With G0W0@r²SCAN (with r²SCAN's spin-orbit coupling added), we obtain for Y$_{2}$O$_{4}$ (P2$_{1}$/c, monoclinic) a calculated lowest direct energy gap at the G0W0 level including spin–orbit interaction of 5.96 eV and a lowest direct bandgap relative to the fundamental bandgap (one-shot GW with spin-orbit interaction) of 0.19 eV.